DFT results

Nb solute in Cu | r²SCAN | SFE slope dγ_SF/dc -1.70 mJ/m² per at.% | solute-free stacking fault energy 51.1 mJ/m² | excess volume per solute atom 8.15 Å^3
I solute in Cu | r²SCAN | SFE slope dγ_SF/dc -10.1 mJ/m² per at.% | solute-free stacking fault energy 51.1 mJ/m² | excess volume per solute atom 16.4 Å^3
Pb solute in Cu | r²SCAN | SFE slope dγ_SF/dc -6.24 mJ/m² per at.% | solute-free stacking fault energy 51.1 mJ/m² | excess volume per solute atom 14.3 Å^3
Be in Cu | r²SCAN | SFE slope dγ_SF/dc -2.20 mJ/m² per at.% | solute-free stacking fault energy 51.1 mJ/m² | excess volume per solute atom -2.80 Å^3
Hg solute in Cu | r²SCAN | SFE slope dγ_SF/dc -2.89 mJ/m² per at.% | solute-free stacking fault energy 51.1 mJ/m² | excess volume per solute atom 9.76 Å^3
Se solute in Cu | r²SCAN | SFE slope dγ_SF/dc -9.56 mJ/m² per at.% | solute-free stacking fault energy 51.1 mJ/m² | excess volume per solute atom 7.65 Å^3
Sn in Cu | r²SCAN | SFE slope dγ_SF/dc -6.47 mJ/m² per at.% | solute-free stacking fault energy 51.1 mJ/m² | excess volume per solute atom 10.6 Å^3
Te in Cu | r²SCAN | SFE slope dγ_SF/dc -9.82 mJ/m² per at.% | solute-free stacking fault energy 51.1 mJ/m² | excess volume per solute atom 13.4 Å^3
In solute in Cu | r²SCAN | SFE slope dγ_SF/dc -5.08 mJ/m² per at.% | solute-free stacking fault energy 51.1 mJ/m² | excess volume per solute atom 9.81 Å^3
Rh solute in Cu | r²SCAN | SFE slope dγ_SF/dc 2.22 mJ/m² per at.% | solute-free stacking fault energy 51.1 mJ/m² | excess volume per solute atom 2.98 Å^3
Ti solute in Cu | r²SCAN | SFE slope dγ_SF/dc 0.781 mJ/m² per at.% | solute-free stacking fault energy 51.1 mJ/m² | excess volume per solute atom 5.16 Å^3
Zr solute in Cu | r²SCAN | SFE slope dγ_SF/dc -1.70 mJ/m² per at.% | solute-free stacking fault energy 51.1 mJ/m² | excess volume per solute atom 11.8 Å^3